First-principles data

Crystal  Symmetry  Functional  Result
Nd₃Pt₄Al₄  Immm  DFT (PBE)  bulk modulus 111 GPa
Pt₂Ge₃Ir₂S₅  P1  DFT (r2SCAN)  magnetic moment 0.00 μB per atom